According to rev-vdW-DF2, ReTe2 (R3m, #160) has a V/N of 26 Å^3/atom.
According to PET-OMat-S (machine-learned potential), cubic HfSrO3 has a V/N of 14 Å^3/atom.
At the LDA level, Ti2N2O (Cmc21, #36) shows an electron band mass of 0.93 m0.
At the PBE level, AlGaNAs (P2221, #17) shows a crystallographic density D_x of 4.648 g/cm3 and a ⟨d_NN⟩ of 2.116 Å.